Crystal	Case	Functional	Remark	Mean energy of the majority-spin Cu d level in the valence band relative to the VBM [eV]	Bottom of the majority-spin Cu d level in the valence band (above the valence band edge) [eV]	Upper edge of the majority-spin Cu d band in the valence band, relative to the VBM [eV]	Cu d level filling (majority spin, valence band) [%]	Share on Cu of the majority-spin Cu d level in the valence band [%]
ZnSe (F-43m) with Cu on 6.25% of the Zn sites (1.4×10²¹ cm⁻³)	periodic array of neutral dopants, at the undoped r2SCAN lattice, no spin-orbit coupling	LAK on r²SCAN geometries	not checked against measurements; its carriers are neither clearly free nor bound; the valence band edge is ill-defined	-0.30	-0.57	0.07	100	37